With HSE06 hybrid DFT, we obtain for Li2Ti7Nb6O30 (P3) (-3% uniaxial strain along [1-100]) (remark: doubtful) a m$_h$* (harmonic average over directions) of 2.930 m0.
With rev-vdW-DF2, we obtain for ordered BiSe$_{1.75}$S$_{0.25}$ (Cm, monoclinic) (-1.6% [010] uniaxial strain) a m$_h$* (harmonic average over directions) of 0.235 m0, a strain-induced change in total energy of 1.283 meV per atom and an applied uniaxial stress (σ > 0 for tension) of -0.915 GPa.
With MS0, we obtain for In$_5$GaAlN$_7$ (R3m, rhombohedral) (-1.5% [0001] uniaxial strain) (remark: doubtful) a m$_h$* (harmonic average over directions) of 0.648 m0.
Calculations on Mg$_2$ZrMnN$_4$ (P2/m, monoclinic) with MS-PBEl yield a m$_h$* (harmonic average over directions) of 0.427 m0 and a highest spin moment of any atom of 2.837 Bohr magnetons.